First-principles data

Within LDA, the Se_{O} defect (6-fold site) in Ba4 Ir2 O9 (P-3m1) (site fraction 1/18) is found to have a density of states within about 0.4 eV of the Fermi level of 0.625 states/eV per atom, a spin polarisation near the Fermi level of -3.34 %, a net spin moment of the cell of 4.141 μB and a largest spin moment on one atom of 0.826 μB. A neutral Zn vacancy (6-fold site) in LaTi2Zn9 (C2/m) (36-atom cell) was studied in WC, where its density of states within about 0.4 eV of the Fermi level equals 0.567 states/eV per atom, its spin polarisation near the Fermi level equals -5.73 %, its net spin moment of the cell equals 8.069 μB and its largest spin moment on one atom equals 1.164 μB. The neutral V_{Ni} defect (site 1 of 2) in Au1 Cu1 Ni2 (I-4m2) (calculated in a cell of 32 atoms) was studied in PBEsol, where its density of states within about 0.4 eV of the Fermi level equals 1.250 states/eV per atom, its spin polarisation near the Fermi level equals -35.83 %, its net spin moment of the cell equals 5.3 μB and its largest spin moment on one atom equals 0.373 μB. The Zr_{Ta} defect (site 2 of 3) in C2 Ga2 Mn1 Ta3 (P3m1) (site fraction 1/12) was studied in r2SCAN, where its density of states within about 0.4 eV of the Fermi level equals 0.303 states/eV per atom, its spin polarisation near the Fermi level equals -17.33 %, its net spin moment of the cell equals 12.19 μB and its largest spin moment on one atom equals 3.166 μB. The Ge_{C} defect (site 7 of 7) in C7 Si6 Ta1 (R3m) (3.57% Ge-doped) was studied in r2SCAN+D3(BJ)+SOC, where its density of states within about 0.4 eV of the Fermi level equals 0.147 states/eV per atom. The neutral V_{Hf} defect (site 4 of 4) in Hf4 Pt1 Se6 Te4 (P3m1) (calculated in a cell of 45 atoms) was studied in MS-B86bl, where its density of states within about 0.4 eV of the Fermi level equals 0.183 states/eV per atom. Nb3Pd2Al3 (P-62m) was studied in HSE12s, where its density of states within about 0.4 eV of the Fermi level equals 0.460 states/eV per atom. Ga6 Hf1 Pt1 (R-3m) was studied in PBEsol, where its density of states within about 0.4 eV of the Fermi level equals 0.296 states/eV per atom, its shear modulus (Hill average) equals 45.47 GPa, its Young's modulus (Hill average) equals 118.2 GPa, its elastic constant C11 equals 223.7 GPa, its elastic constant C12 equals 70.54 GPa and its elastic constant C13 equals 61.44 GPa. Within PBEsol, Co substituting for Ni in MgNi2P2 (I4/mmm) (1 in 10) is found to have a density of states within about 0.4 eV of the Fermi level of 0.453 states/eV per atom. A neutral Mg vacancy in Mg2Pt5Sb (Pbam) (32-atom cell) was studied in MS-B86bl, where its density of states within about 0.4 eV of the Fermi level equals 0.319 states/eV per atom. La2Y2PtCu3 (Pmm2) was studied in HISS+SOC, where its density of states within about 0.4 eV of the Fermi level equals 0.647 states/eV per atom and its energy of mixing from Y4PtCu3 and La4PtCu3 in the Pmm2 structure equals 12.59 meV/atom. Within r2SCAN+SOC, Y7Sc7TeSe13 (R3) is found to have a density of states within about 0.4 eV of the Fermi level of 0.551 states/eV per atom.